Simulation summary

Formula, Symmetry, Case, Theory, Remark, Result
Ge8Se3Te5, Cm, "+3% biaxial strain in the (001) plane, other dimensions held", GGA-PBEsol, -, strain energy E_s 12.19 meV per atom; mean biaxial stress (tension positive) 2.636 GPa
CdAl, No. 166, -, rSCAN, doubtful, average v_F 14.37 10⁵ m/s